crystal, space group, system, theory, remark, substitution energy [eV]
β-magnesium molybdate, -, "Ga-for-Mg substitution (site 1 of 2), substituted fraction x = 1/8", DFT (r2SCAN), -, 4.09
Ta2VO6, P42/mnm, "Sn-for-vanadium substitution, substituted fraction x = 1/4", DFT (r2SCAN), not the ground state, 4.17
tantalum monoxide (TaO), Pm-3m, "Mo-for-Ta substitution, substituted fraction x = 1/12", DFT (PBEsol), -, 1.22
Sr2Bi2O5, P21/c, "Cd substituting for Bi, 1 in 8", r2SCAN+SOC, doubtful: it includes the strain energy of another functional's geometry, 1.70
MnAu2Ga, Fm-3m, "Cd-for-Ga substitution, substituted fraction x = 1/8", DFT (r2SCAN), -, -0.14
hexagonal magnesium diboride, -, "Na-for-Mg substitution, substituted fraction x = 1/8", r2SCAN+SOC, -, 1.61
rhombohedral LaCuO3, -, "Br-for-Cu substitution, substituted fraction x = 1/8", r2SCAN-L, doubtful: it includes the strain energy of another functional's geometry, 3.94
MoMnFeAl, P4mm, "Ti-for-Mn substitution, substituted fraction x = 1/8", DFT (r2SCAN), -, 0.70